Relaxed structures from a DFT study of these cases:
- C on O's site with added H near the interface of amorphous SiO2 on amorphous InGaZnO4
- C on O's site near the interface of amorphous SiO2 on amorphous InGaZnO4

They can include metastable forms and reference structures, such as a clean host or a free molecule. Learned potentials proposed many of the starting structures, and made any amorphous part.

A periodic cell (CGa20HIn20O149Si35Zn20, net moment 1 μB), relaxed in r2SCAN:
246
Lattice="11 0 0 0 11 0 0 0 26.3236" pbc="T T T"
Si 9.141 10.179 0.009
O 4.631 10.404 -0.001
O 6.797 4.682 0.05
O 9.614 0.638 0.335
O 1.461 7.586 0.316
O 6.645 1.999 0.364
O 4.558 3.831 0.529
Zn 8.756 2.253 0.635
Zn 0.436 5.845 0.56
Ga 6.186 0.261 0.652
O 2.205 2.426 0.711
O 1.948 10.374 0.697
In 5.235 5.897 0.925
O 9.507 6.215 1.06
O 9.757 9.168 1.165
O 6.256 7.791 1.276
Ga 0.652 9.008 1.56
In 8.309 7.664 1.837
Zn 2.976 3.847 1.964
O 1.079 4.677 2.053
In 1.97 0.969 2.198
O 9.078 3.269 2.226
O 6.24 10.861 2.429
H 0.845 6.66 2.56
O 4.288 5.36 2.723
Zn 5.15 9.216 2.664
Ga 10.759 3.624 2.851
C 0.798 7.646 3.028
O 0.807 10.373 3.051
O 6.041 2.8 3.187
O 3.65 10.578 3.159
O 2.172 8.065 3.316
O 0.553 2.065 3.375
O 3.229 2.361 3.389
Zn 7.901 2.483 3.519
O 8.233 8.535 3.711
Ga 5.617 4.483 3.774
In 5.052 1.087 3.938
O 7.068 5.622 3.946
Zn 3.723 6.913 3.85
Zn 7.553 10.312 3.901
O 5.19 8.105 4.246
Ga 2.274 9.805 4.155
O 8.651 0.844 4.274
Zn 0.785 5.807 4.467
In 10.732 0.6 4.646
O 10.424 4.447 4.556
In 10.188 8.073 4.607
Zn 6.952 7.388 4.949
O 2.562 6.026 5.093
Ga 2.631 2.168 5.164
O 6.184 10.793 5.21
O 1.873 0.478 5.342
In 8.463 4.924 5.406
O 4.852 4.483 5.457
O 7.404 3.107 5.591
O 2.838 9.002 5.731
O 10.72 9.751 5.653
O 8.812 6.942 5.812
O 4.327 1.804 5.889
Zn 5.065 9.29 5.955
O 0.397 6.957 6.171
O 1.935 3.504 6.271
In 8.046 1.216 6.403
O 10.226 1.76 6.37
Ga 3.3 4.875 6.403
Zn 10.934 3.556 6.455
Ga 2.129 7.497 6.573
Ga 5.765 3.441 6.717
O 6.299 7.897 6.897
O 9.523 4.741 7.311
In 2.098 10.44 7.253
O 8.27 10.41 7.379
O 3.338 6.38 7.508
Ga 10.109 6.597 7.494
Zn 10.13 9.729 7.506
O 6.218 1.77 7.609
O 6.644 4.88 7.646
O 4.353 10.114 7.617
Ga 4.571 0.94 7.659
O 4.069 3.821 7.923
Ga 7.595 8.767 7.892
O 2.802 1.219 8.202
Zn 5.464 6.586 8.186
O 1.715 8.556 8.172
O 9.305 8.072 8.289
Zn 10.421 1.554 8.415
O 0.382 10.884 8.428
O 8.562 2.189 8.47
Ga 2.454 2.977 8.509
Ga 8.018 4.015 8.616
O 0.604 3.192 8.759
O 0.482 6.079 8.76
Ga 6.871 1.446 9.433
In 2.342 6.946 9.454
O 4.414 7.632 9.55
O 6.916 9.096 9.583
O 5.083 0.716 9.714
Ga 10.826 4.638 9.672
In 4.831 9.611 9.771
O 6.692 3.274 9.927
Zn 4.927 4.139 9.884
O 8.994 4.902 9.935
Zn 0.976 9.658 9.99
O 3.196 3.027 10.278
O 6.276 5.995 10.479
O 3.508 5.554 10.612
O 2.888 10.118 10.764
O 10.358 10.363 10.837
O 7.719 0.682 10.881
In 8.425 9.609 10.905
In 3.218 1.119 11.016
O 1.396 8.016 11.088
Ga 7.948 5.829 11.223
O 0.572 4.967 11.335
Ga 4.821 6.732 11.339
O 9.806 2.529 11.409
Zn 2.399 4.255 11.552
O 8.978 7.296 11.657
Ga 10.617 0.914 11.827
In 7.769 2.657 11.822
O 1.319 1.611 11.968
O 4.795 8.504 12.062
In 0.159 6.911 12.347
O 5.729 2.513 12.354
Zn 10.58 3.851 12.617
O 7.665 4.634 12.612
In 2.719 8.941 12.734
O 7.598 9.465 12.819
O 3.632 1.117 13.1
O 4.592 5.73 13.106
O 9.951 0.066 13.394
O 2.204 6.875 13.383
O 2.477 4.178 13.483
Ga 5.774 9.21 13.541
Si 5.144 1.547 13.556
O 10.241 5.513 13.638
Zn 8.521 7.889 13.553
O 5.961 0.139 13.652
Zn 7.939 0.206 13.668
O 10.416 8.398 13.681
O 1.383 10.165 13.77
In 5.993 4.236 13.903
Si 3.133 5.639 13.909
In 1.917 2.049 13.996
O 8.233 2.097 13.998
O 10.869 2.695 14.142
Si 10.844 9.892 14.138
O 6.655 7.779 14.426
O 4.08 9.232 14.515
O 5.152 2.547 14.799
Si 9.473 2.553 14.966
Si 9.758 5.46 15.179
O 8.66 6.657 15.414
O 9.087 4.033 15.522
O 3.408 5.689 15.503
O 6.358 5.317 15.553
Si 7.007 6.747 15.642
O 10.343 10.028 15.692
O 2.115 2.048 15.974
O 0.045 5.691 16.113
Si 4.045 9.723 16.078
O 9.721 1.554 16.208
O 5.356 10.65 16.248
O 2.728 10.54 16.519
O 7.879 10.78 16.476
Si 9.487 0.013 16.641
Si 3.578 5.151 17.024
Si 2.462 1.032 17.145
O 4.376 3.77 17.062
O 6.661 7.418 17.069
O 4.236 8.499 17.105
Si 6.49 0.221 17.224
O 6.311 1.821 17.384
O 2.079 4.984 17.646
Si 0.558 5.527 17.622
Si 4.957 2.557 17.926
Si 5.261 7.527 17.885
O 3.784 1.443 18.013
O 4.444 6.143 17.979
O 1.247 0.987 18.216
O 9.922 10.769 18.169
O 0.512 7.015 18.271
O 10.558 4.558 18.46
O 6.401 10.565 18.702
Si 10.892 0.744 19.031
O 10.012 2.088 19.271
O 5.719 8.107 19.34
O 5.362 3.126 19.399
O 2.546 8.117 19.597
Si 10.304 3.598 19.736
Si 1.096 7.398 19.712
Si 5.817 9.646 19.885
O 3.11 4.074 20.347
O 4.286 9.976 20.325
O 0.251 0.068 20.446
O 0.108 8.423 20.483
O 0.642 3.501 20.627
Si 4.684 3.896 20.627
O 1.273 6.041 20.568
O 9.111 4.18 20.695
O 5.262 5.399 20.849
Si 3.276 8.838 20.859
Si 1.749 4.576 21.029
O 6.687 9.876 21.22
Si 0.556 9.752 21.31
O 3.986 7.665 21.741
O 2.122 9.591 21.706
O 4.899 3.056 21.994
Si 4.969 6.424 22.064
Si 8.779 4.038 22.274
O 7.489 3.102 22.481
O 6.408 7.006 22.467
O 1.904 4.637 22.626
O 10.752 9.858 22.687
Si 6.675 10.441 22.753
O 6.029 0.919 22.895
O 8.826 8.077 22.858
Si 6.06 2.52 22.976
O 10.098 3.482 23.024
O 8.47 5.464 23.047
O 8.252 10.641 23.121
O 4.332 5.548 23.3
Si 7.781 6.93 23.268
Si 9.368 9.516 23.394
O 5.934 9.432 23.745
Si 2.871 5.044 23.832
O 5.747 3.039 24.486
Si 10.473 3.519 24.603
O 2.262 6.372 24.551
O 2.889 3.715 24.779
O 0.628 2.432 24.893
O 7.496 7.015 24.885
O 2.797 9.127 24.913
O 2.833 0.922 25.023
O 9.665 9.468 24.976
O 10.807 5.022 25.178
Si 2.167 2.384 25.413
O 9.034 3.273 25.352
Si 2.652 7.607 25.521
In 5.976 8.549 25.549
In 8.655 5.365 25.715
Si 3.041 10.489 25.791
O 4.196 7.287 26.025
Si 5.886 3.33 26.072
O 7.47 10.055 26.317

A periodic cell (CGa20HIn20O149Si35Zn20, charge +3), relaxed in r2SCAN:
246
Lattice="11 0 0 0 11 0 0 0 26.3236" pbc="T T T"
O 6.936 4.566 0.017
Si 9.201 10.121 0.05
O 7.537 9.991 0.122
O 4.616 10.323 0.195
O 9.72 0.555 0.426
O 6.704 1.892 0.35
O 4.675 3.772 0.507
Zn 8.789 2.161 0.585
O 2.005 6.984 0.562
Ga 6.204 0.183 0.707
O 2.195 2.603 0.721
Zn 0.49 5.53 0.656
O 1.895 10.623 0.731
In 5.396 5.794 0.87
O 9.616 6.118 1.06
O 6.534 7.541 1.159
O 9.862 9.105 1.208
Ga 0.709 9.342 1.558
C 1.887 7.758 1.796
In 8.464 7.557 1.886
Zn 3.077 3.903 1.97
In 1.948 1.149 2.224
O 8.986 3.185 2.203
O 3.123 8.071 2.324
O 1.002 4.712 2.378
H 1.39 7.05 2.477
O 6.094 10.772 2.485
Zn 4.707 9.326 2.588
O 4.359 5.334 2.657
Ga 10.606 3.561 2.908
O 6.002 2.749 3.154
O 0.735 10.274 3.177
O 3.478 10.811 3.234
O 0.427 1.988 3.357
O 3.179 2.496 3.433
Zn 7.853 2.381 3.52
O 8.275 8.511 3.711
Ga 5.588 4.419 3.769
Zn 3.83 6.908 3.797
O 7.028 5.562 3.937
Zn 7.375 10.224 3.9
In 5.023 1.118 3.997
O 5.21 8.205 4.202
O 8.577 0.727 4.278
Ga 2.175 10.078 4.321
Zn 0.823 5.455 4.45
O 10.245 4.362 4.589
In 10.635 0.617 4.728
O 2.489 6.18 4.928
Zn 6.759 7.284 4.951
Ga 2.621 2.288 5.205
In 9.659 8.388 5.26
O 6.114 10.816 5.287
O 1.83 0.613 5.428
O 4.782 4.546 5.435
In 8.32 4.833 5.475
O 7.282 2.998 5.575
O 2.788 8.944 5.557
O 10.99 9.794 5.787
O 4.316 1.907 5.918
O 0.152 6.912 5.936
O 8.479 6.868 5.949
Zn 4.985 9.258 5.987
O 1.807 3.706 6.051
In 7.936 1.1 6.431
O 10.118 1.716 6.433
Ga 3.229 4.98 6.369
Ga 1.903 7.522 6.397
Zn 10.866 3.49 6.537
Ga 5.635 3.39 6.697
O 8.443 10.064 6.876
O 6.176 7.886 6.968
O 9.447 4.67 7.305
In 2.012 10.453 7.314
O 3.074 6.463 7.409
Ga 10.073 6.465 7.516
O 6.608 4.801 7.596
O 4.185 10.114 7.598
Ga 4.483 0.927 7.709
O 6.148 1.705 7.652
Ga 7.587 8.714 7.844
Zn 10.277 9.609 7.778
O 3.937 3.89 7.892
O 1.438 8.538 7.976
O 2.715 1.302 8.11
O 9.291 7.977 8.265
Zn 5.621 6.571 8.371
Zn 10.33 1.541 8.521
O 8.466 2.103 8.492
Ga 2.406 3.014 8.604
Ga 7.935 3.947 8.64
O 0.373 10.931 8.586
O 0.545 3.195 8.728
O 0.453 6.002 8.691
In 2.267 7.011 9.354
Ga 6.733 1.458 9.509
O 4.333 7.666 9.498
O 6.942 9.303 9.472
O 4.951 0.713 9.728
Ga 10.768 4.621 9.699
In 4.796 9.611 9.83
O 6.598 3.296 9.933
Zn 4.843 4.138 9.914
O 8.933 4.916 9.889
Zn 0.915 9.78 10.236
O 3.154 3.029 10.323
O 6.251 6.113 10.37
O 3.465 5.574 10.544
O 2.835 10.138 10.811
O 7.599 0.711 10.926
O 10.248 10.464 10.898
O 1.337 8.016 11.016
In 8.332 9.678 11.015
In 3.16 1.138 11.129
Ga 7.905 5.857 11.194
O 0.523 4.995 11.328
Ga 4.756 6.748 11.321
O 9.739 2.576 11.414
Zn 2.36 4.322 11.564
O 8.906 7.342 11.632
Ga 10.553 0.988 11.945
In 7.71 2.634 11.914
O 1.268 1.663 12.009
O 4.805 8.546 12.011
O 5.646 2.513 12.344
In 0.128 6.949 12.346
Zn 10.518 3.901 12.636
O 7.568 4.662 12.556
In 2.726 8.957 12.793
O 7.594 9.508 12.932
O 4.559 5.758 13.05
O 3.577 1.12 13.177
O 2.189 6.91 13.353
O 9.895 0.097 13.472
O 2.447 4.224 13.483
Si 5.103 1.562 13.583
O 10.195 5.561 13.634
Zn 8.495 7.872 13.573
Ga 5.769 9.216 13.562
O 5.928 0.162 13.675
O 10.384 8.426 13.662
O 1.343 10.183 13.715
In 5.947 4.271 13.926
Si 3.118 5.678 13.905
Zn 7.89 0.203 13.977
In 1.888 2.122 14.06
O 8.2 2.14 14.054
O 10.828 2.719 14.125
Si 10.822 9.908 14.154
O 6.595 7.709 14.36
O 4.082 9.216 14.515
O 5.128 2.579 14.807
Si 9.461 2.594 15.009
Si 9.757 5.515 15.201
O 8.639 6.702 15.409
O 3.449 5.715 15.479
O 9.107 4.081 15.554
O 6.376 5.304 15.578
Si 6.981 6.755 15.633
O 10.389 10.031 15.723
O 2.063 2.101 16.032
O 0.053 5.776 16.105
Si 4.047 9.722 16.087
O 9.749 1.573 16.22
O 5.403 10.584 16.255
O 7.909 10.811 16.389
O 2.751 10.594 16.45
Si 9.524 0.029 16.656
O 4.383 3.774 17.039
Si 3.599 5.162 17.013
O 6.624 7.483 17.02
O 4.178 8.502 17.122
Si 6.523 0.208 17.217
Si 2.468 1.048 17.159
O 6.32 1.805 17.341
O 2.095 5.011 17.606
Si 0.581 5.574 17.613
Si 4.981 2.564 17.9
Si 5.246 7.547 17.879
O 3.805 1.452 18.002
O 4.469 6.143 17.969
O 1.276 0.91 18.24
O 9.905 10.777 18.191
O 0.558 7.044 18.297
O 10.589 4.577 18.425
O 6.5 10.56 18.701
Si 10.912 0.724 19.057
O 10.065 2.092 19.253
O 5.742 8.115 19.322
O 5.424 3.146 19.355
O 2.609 8.127 19.622
Si 10.378 3.602 19.696
Si 1.155 7.413 19.738
Si 5.882 9.645 19.88
O 3.207 4.126 20.346
O 4.357 10.008 20.317
O 0.253 0.066 20.485
O 0.179 8.429 20.534
O 0.734 3.5 20.561
Si 4.782 3.928 20.593
O 1.333 6.051 20.584
O 9.203 4.173 20.684
O 5.381 5.428 20.817
Si 3.353 8.866 20.862
Si 1.819 4.579 21.002
O 6.742 9.803 21.24
Si 0.628 9.764 21.346
O 4.101 7.706 21.747
O 2.204 9.622 21.723
O 5.015 3.078 21.955
Si 5.064 6.44 22.034
Si 8.891 3.986 22.25
O 7.605 3.056 22.488
O 6.502 6.989 22.52
O 1.945 4.601 22.613
O 6.098 0.893 22.828
O 8.941 8.053 22.831
O 10.857 9.861 22.755
Si 6.744 10.415 22.751
Si 6.153 2.49 22.924
O 10.213 3.432 23.008
O 8.603 5.411 23.046
O 8.32 10.604 23.136
O 4.398 5.535 23.24
Si 7.924 6.88 23.221
Si 9.451 9.493 23.398
Si 2.948 5.032 23.771
O 5.998 9.482 23.834
O 5.833 2.967 24.456
O 2.357 6.381 24.506
Si 10.59 3.418 24.576
O 2.983 3.734 24.768
O 0.755 2.339 24.854
O 7.699 6.952 24.858
O 9.679 9.411 25.009
O 3.005 0.948 25.134
O 10.943 4.904 25.225
O 2.737 9.048 25.223
O 9.155 3.182 25.338
Si 2.275 2.414 25.414
Si 2.923 7.46 25.539
In 6.254 8.423 25.508
In 8.771 5.283 25.66
O 4.496 7.181 25.848
Si 3.089 10.508 25.905
Si 5.987 3.242 26.029

A periodic cell (CGa20HIn20O149Si35Zn20, charge +1), relaxed in r2SCAN:
246
Lattice="11 0 0 0 11 0 0 0 26.3236" pbc="T T T"
O 6.943 4.564 -0.002
O 7.533 10.028 0.148
Si 9.197 10.135 0.07
O 4.641 10.352 0.153
O 9.714 0.583 0.399
O 6.716 1.913 0.373
O 4.677 3.795 0.515
O 2.055 6.991 0.526
Zn 8.812 2.2 0.62
Zn 0.507 5.539 0.616
Ga 6.193 0.207 0.736
O 2.224 2.578 0.73
O 1.92 10.612 0.722
In 5.431 5.804 0.915
O 9.665 6.143 0.971
O 6.68 7.462 1.128
O 9.882 9.126 1.199
Ga 0.725 9.312 1.571
C 1.956 7.759 1.766
Zn 3.04 3.935 2.023
In 8.577 7.491 2.039
In 1.925 1.137 2.239
O 9.033 3.259 2.211
O 1.038 4.703 2.313
O 3.194 8.06 2.284
H 1.448 7.057 2.441
O 6.035 10.834 2.509
O 4.367 5.353 2.679
Zn 4.698 9.368 2.719
Ga 10.656 3.598 2.966
O 0.748 10.33 3.135
O 5.98 2.82 3.172
O 3.443 10.828 3.311
O 0.419 1.996 3.402
O 3.13 2.507 3.467
Zn 7.84 2.509 3.505
O 8.073 8.576 3.736
Ga 5.613 4.492 3.821
Zn 3.805 6.913 3.846
Zn 7.38 10.309 3.926
In 4.997 1.185 4.024
O 7.039 5.653 3.958
Zn 0.646 5.867 4.22
O 8.509 0.856 4.266
O 5.147 8.224 4.283
Ga 2.111 10.087 4.359
O 10.308 4.423 4.628
In 10.072 7.979 4.589
In 10.546 0.599 4.725
O 2.439 6.127 4.902
Zn 6.878 7.446 4.971
Ga 2.541 2.251 5.226
O 6.104 10.894 5.303
O 1.716 0.589 5.481
O 4.756 4.567 5.455
In 8.366 4.96 5.489
O 7.257 3.162 5.593
O 2.681 8.968 5.625
O 10.672 9.704 5.622
O 4.226 1.872 5.929
O 8.659 6.976 5.92
Zn 5.021 9.309 5.999
O 0.255 6.873 6.173
O 1.838 3.598 6.279
Ga 3.159 4.992 6.313
In 7.885 1.259 6.414
O 10.077 1.808 6.388
Zn 10.835 3.602 6.499
Ga 1.914 7.538 6.531
Ga 5.624 3.525 6.772
O 6.227 7.947 6.962
O 8.236 10.441 7.326
O 9.419 4.758 7.375
O 3.079 6.423 7.439
In 2.023 10.475 7.362
Ga 10 6.625 7.545
Zn 10.09 9.735 7.487
O 6.108 1.842 7.642
O 4.213 10.146 7.59
Ga 4.489 0.97 7.694
O 6.592 4.922 7.671
O 3.976 3.908 7.911
Ga 7.554 8.831 7.895
O 1.569 8.59 8.148
O 2.724 1.284 8.218
O 9.244 8.129 8.342
Zn 10.303 1.578 8.436
Zn 5.656 6.624 8.389
O 8.453 2.205 8.499
Ga 2.371 3.047 8.495
O 0.278 10.925 8.46
O 0.517 3.23 8.737
Ga 7.945 4.033 8.655
O 0.372 6.13 8.814
In 2.282 6.956 9.412
Ga 6.776 1.491 9.471
O 4.341 7.642 9.507
O 6.852 9.161 9.582
O 5.002 0.72 9.703
Ga 10.758 4.659 9.696
In 4.764 9.613 9.802
Zn 4.816 4.12 9.873
O 6.593 3.324 9.951
O 8.93 4.894 9.982
Zn 0.873 9.647 10.028
O 3.107 3.044 10.268
O 6.281 6.138 10.434
O 3.482 5.56 10.589
O 2.813 10.129 10.731
O 7.641 0.715 10.893
In 8.355 9.651 10.929
O 10.292 10.382 10.877
In 3.116 1.132 11.005
O 1.369 8.008 11.081
O 0.535 4.968 11.346
Ga 7.913 5.861 11.252
Ga 4.774 6.742 11.336
O 9.757 2.535 11.432
Zn 2.361 4.282 11.562
O 8.956 7.318 11.671
Ga 10.566 0.925 11.876
In 7.731 2.671 11.863
O 1.262 1.636 11.989
O 4.76 8.532 12.027
O 5.69 2.515 12.361
In 0.125 6.913 12.351
Zn 10.568 3.843 12.638
O 7.579 4.659 12.61
In 2.687 8.943 12.735
O 7.574 9.489 12.852
O 3.588 1.103 13.072
O 4.561 5.745 13.081
O 9.911 0.069 13.438
O 2.178 6.882 13.386
Si 5.093 1.539 13.546
O 2.457 4.186 13.487
Ga 5.754 9.205 13.535
O 10.216 5.508 13.645
Zn 8.509 7.904 13.566
O 5.921 0.142 13.668
O 10.406 8.403 13.693
O 1.361 10.184 13.74
Zn 7.899 0.212 13.777
In 5.93 4.231 13.918
Si 3.111 5.649 13.908
In 1.902 2.051 14.02
O 8.207 2.115 14.038
Si 10.834 9.896 14.149
O 10.849 2.687 14.16
O 6.624 7.737 14.379
O 4.071 9.2 14.504
O 5.064 2.539 14.789
Si 9.461 2.557 15.003
Si 9.753 5.47 15.195
O 8.644 6.662 15.407
O 3.43 5.681 15.492
O 9.097 4.041 15.56
O 6.354 5.298 15.558
Si 6.99 6.736 15.619
O 10.39 10.028 15.715
O 2.079 2.034 16
O 0.042 5.727 16.119
Si 4.048 9.681 16.073
O 9.717 1.547 16.236
O 5.393 10.557 16.261
O 2.747 10.531 16.476
O 7.907 10.748 16.451
Si 9.512 10.999 16.659
O 4.384 3.746 17.049
Si 3.598 5.133 17.016
O 6.642 7.436 17.029
Si 2.475 1.002 17.143
O 4.192 8.455 17.104
Si 6.517 0.176 17.217
O 6.322 1.778 17.326
O 2.096 4.983 17.627
Si 0.576 5.527 17.619
Si 4.982 2.525 17.891
Si 5.257 7.511 17.87
O 3.809 1.413 17.99
O 4.471 6.111 17.976
O 1.291 0.894 18.24
O 9.933 10.729 18.186
O 0.53 6.996 18.309
O 10.599 4.518 18.436
O 6.462 10.556 18.715
Si 10.932 0.674 19.053
O 10.08 2.034 19.269
O 5.74 8.091 19.316
O 5.423 3.084 19.357
O 2.59 8.091 19.613
Si 10.383 3.546 19.706
Si 1.143 7.367 19.742
Si 5.864 9.62 19.881
O 3.201 4.06 20.342
O 4.334 9.965 20.317
O 0.283 0.007 20.477
O 0.73 3.46 20.587
Si 4.778 3.868 20.593
O 1.341 6.004 20.579
O 0.171 8.376 20.555
O 9.188 4.105 20.671
O 5.374 5.37 20.794
Si 3.345 8.811 20.858
Si 1.827 4.536 21.012
O 6.722 9.787 21.237
Si 0.632 9.713 21.361
O 4.097 7.644 21.723
O 2.205 9.556 21.737
O 5.011 3.027 21.958
Si 5.081 6.392 22.011
Si 8.885 3.955 22.246
O 6.526 6.963 22.431
O 7.591 3.04 22.504
O 1.975 4.585 22.616
O 8.941 8.056 22.803
O 10.869 9.834 22.769
Si 6.761 10.39 22.754
O 6.095 0.86 22.854
Si 6.145 2.459 22.949
O 10.205 3.397 23.001
O 8.623 5.41 22.972
O 8.348 10.618 23.069
O 4.437 5.491 23.227
Si 7.93 6.867 23.174
Si 9.445 9.489 23.395
Si 2.978 5.02 23.778
O 6.085 9.418 23.837
O 5.817 2.94 24.471
O 2.421 6.396 24.476
Si 10.602 3.425 24.571
O 2.993 3.728 24.775
O 7.692 6.918 24.794
O 0.764 2.343 24.854
O 9.626 9.421 25.004
O 3.001 0.945 25.108
O 10.976 4.916 25.162
O 2.781 9.053 25.195
O 9.173 3.2 25.345
Si 2.283 2.405 25.426
Si 2.984 7.469 25.525
In 6.332 8.413 25.564
In 8.773 5.298 25.657
O 4.551 7.187 25.848
Si 3.108 10.512 25.898
Si 5.984 3.251 26.046

A periodic cell (CGa20HIn20O149Si35Zn20, charge +2, net moment 1 μB), relaxed in r2SCAN:
246
Lattice="11 0 0 0 11 0 0 0 26.3236" pbc="T T T"
O 6.924 4.563 0.005
O 7.537 9.988 0.139
Si 9.201 10.119 0.072
O 4.63 10.323 0.16
O 6.713 1.891 0.363
O 9.708 0.555 0.456
O 4.67 3.76 0.512
O 2.034 6.993 0.518
Zn 8.806 2.178 0.628
Ga 6.2 0.184 0.723
O 2.207 2.586 0.74
Zn 0.462 5.584 0.664
O 1.9 10.61 0.731
In 5.375 5.786 0.872
O 9.586 6.134 1.017
O 6.52 7.523 1.148
O 9.868 9.087 1.209
Ga 0.698 9.29 1.592
C 1.978 7.82 1.675
In 8.445 7.533 1.916
Zn 3.052 3.902 2.013
In 1.926 1.124 2.232
O 9.009 3.227 2.229
O 1.014 4.712 2.331
O 3.155 8.012 2.264
O 6.077 10.79 2.496
O 4.355 5.326 2.665
Zn 4.744 9.315 2.675
Ga 10.633 3.578 2.964
O 5.978 2.777 3.164
O 0.73 10.252 3.179
O 3.462 10.785 3.255
O 0.403 1.969 3.366
H 10.777 7.203 3.418
O 3.131 2.475 3.462
Zn 7.835 2.454 3.528
O 8.176 8.539 3.688
Ga 5.612 4.455 3.794
Zn 3.793 6.87 3.834
O 7.04 5.616 3.927
Zn 7.387 10.266 3.939
In 5.005 1.136 4.008
Zn 0.711 5.838 4.106
O 5.155 8.17 4.245
O 8.524 0.804 4.306
Ga 2.155 10.076 4.344
O 10.312 4.463 4.599
In 10.579 0.616 4.743
In 9.947 8.101 4.833
O 2.422 6.139 4.914
Zn 6.824 7.379 4.956
Ga 2.585 2.247 5.24
O 6.071 10.81 5.273
O 4.763 4.569 5.437
O 1.761 0.579 5.459
In 8.357 4.924 5.48
O 7.267 3.121 5.573
O 2.709 8.94 5.601
O 10.725 9.76 5.719
O 4.28 1.88 5.919
O 8.568 6.955 5.896
Zn 4.987 9.267 6.001
O 0.205 6.908 6.13
O 1.851 3.603 6.248
Ga 3.175 4.988 6.322
O 10.116 1.829 6.393
In 7.934 1.259 6.452
Zn 10.865 3.627 6.476
Ga 1.899 7.526 6.508
Ga 5.619 3.492 6.752
O 6.206 7.928 6.965
O 9.438 4.761 7.343
O 8.257 10.393 7.272
O 3.061 6.423 7.432
In 2.025 10.467 7.364
O 6.131 1.811 7.642
O 6.61 4.896 7.634
Ga 10.039 6.584 7.586
Zn 10.106 9.749 7.614
O 4.201 10.133 7.595
Ga 4.504 0.95 7.702
O 3.987 3.911 7.901
Ga 7.542 8.813 7.892
O 1.533 8.579 8.108
O 2.733 1.299 8.163
O 9.239 8.092 8.302
Zn 5.66 6.606 8.397
Zn 10.339 1.61 8.46
O 8.475 2.203 8.493
Ga 2.394 3.047 8.513
O 0.313 10.953 8.502
O 0.541 3.238 8.744
Ga 7.944 4.025 8.656
O 0.404 6.099 8.805
In 2.287 6.98 9.409
Ga 6.766 1.492 9.483
O 4.342 7.649 9.503
O 6.869 9.175 9.58
O 4.992 0.72 9.703
Ga 10.769 4.646 9.72
In 4.774 9.612 9.828
O 6.601 3.325 9.943
Zn 4.827 4.128 9.894
O 8.937 4.927 9.947
Zn 0.888 9.692 10.094
O 3.124 3.042 10.274
O 6.272 6.128 10.418
O 3.479 5.565 10.582
O 2.817 10.14 10.745
O 7.635 0.719 10.892
O 10.276 10.409 10.881
In 3.124 1.141 11.042
In 8.344 9.662 10.973
O 1.365 8.019 11.075
Ga 7.913 5.866 11.242
Ga 4.77 6.744 11.341
O 9.752 2.559 11.425
O 0.536 4.981 11.359
Zn 2.364 4.289 11.566
O 8.939 7.333 11.668
Ga 10.559 0.949 11.894
In 7.726 2.655 11.889
O 1.26 1.653 11.994
O 4.768 8.541 12.025
O 5.675 2.515 12.349
In 0.127 6.93 12.363
O 7.576 4.66 12.594
Zn 10.552 3.866 12.65
In 2.694 8.949 12.76
O 7.58 9.502 12.895
O 3.582 1.111 13.099
O 4.56 5.752 13.076
O 9.901 0.085 13.446
O 2.18 6.891 13.382
O 2.455 4.197 13.488
Si 5.093 1.55 13.554
O 10.204 5.532 13.649
Zn 8.504 7.898 13.581
Ga 5.752 9.213 13.551
O 5.918 0.152 13.672
O 10.4 8.419 13.689
O 1.354 10.197 13.732
Zn 7.892 0.208 13.876
In 5.936 4.246 13.924
Si 3.112 5.658 13.912
In 1.894 2.072 14.035
O 8.202 2.128 14.049
O 10.839 2.701 14.157
Si 10.829 9.911 14.151
O 6.603 7.728 14.374
O 4.065 9.209 14.51
O 5.08 2.556 14.79
Si 9.457 2.577 15.012
Si 9.747 5.493 15.204
O 8.634 6.684 15.41
O 3.432 5.692 15.492
O 9.094 4.061 15.563
O 6.359 5.3 15.569
Si 6.978 6.745 15.627
O 10.389 10.042 15.719
O 2.074 2.059 16.012
O 0.037 5.753 16.123
Si 4.038 9.695 16.082
O 9.721 1.565 16.239
O 5.39 10.563 16.259
O 7.903 10.775 16.417
O 2.741 10.554 16.477
Si 9.511 0.017 16.659
O 4.379 3.755 17.047
Si 3.59 5.14 17.018
O 6.625 7.454 17.029
O 4.177 8.47 17.113
Si 6.514 0.186 17.213
Si 2.465 1.022 17.154
O 6.314 1.785 17.329
O 2.087 4.986 17.622
Si 0.572 5.544 17.623
Si 4.978 2.538 17.896
Si 5.242 7.522 17.876
O 3.8 1.429 18.002
O 4.46 6.121 17.978
O 1.272 0.913 18.241
O 9.911 10.752 18.191
O 0.545 7.011 18.315
O 10.584 4.544 18.439
O 6.477 10.553 18.705
Si 10.913 0.699 19.057
O 10.056 2.059 19.275
O 5.732 8.098 19.321
O 5.429 3.11 19.355
O 2.602 8.105 19.626
Si 10.371 3.57 19.708
Si 1.153 7.381 19.75
Si 5.873 9.628 19.879
O 3.205 4.078 20.334
O 4.349 9.984 20.327
O 0.264 0.029 20.479
O 0.73 3.469 20.569
Si 4.782 3.893 20.588
O 1.347 6.018 20.593
O 0.178 8.391 20.556
O 9.199 4.147 20.696
O 5.37 5.398 20.803
Si 3.35 8.838 20.867
Si 1.826 4.541 21
O 6.742 9.79 21.231
Si 0.629 9.734 21.355
O 4.098 7.674 21.746
O 2.204 9.59 21.734
O 5.018 3.055 21.956
Si 5.069 6.411 22.023
Si 8.89 3.974 22.266
O 7.601 3.049 22.509
O 6.512 6.967 22.478
O 1.964 4.554 22.608
Si 6.753 10.401 22.744
O 6.099 0.875 22.826
O 8.94 8.052 22.835
O 10.861 9.846 22.764
Si 6.15 2.472 22.935
O 10.211 3.424 23.025
O 8.606 5.409 23.043
O 8.331 10.607 23.113
O 4.413 5.505 23.232
Si 7.918 6.877 23.215
Si 9.45 9.492 23.405
Si 2.956 5.015 23.764
O 6.028 9.449 23.82
O 2.361 6.39 24.447
O 5.82 2.939 24.465
Si 10.594 3.425 24.596
O 2.981 3.74 24.787
O 7.677 6.948 24.843
O 0.758 2.346 24.872
O 9.669 9.426 25.014
O 3.002 0.95 25.132
O 10.942 4.916 25.221
O 2.755 9.053 25.193
Si 2.279 2.414 25.435
O 9.161 3.178 25.358
Si 2.945 7.461 25.479
In 6.254 8.43 25.527
In 8.754 5.28 25.645
O 4.508 7.16 25.797
Si 3.091 10.508 25.904
Si 5.982 3.232 26.039
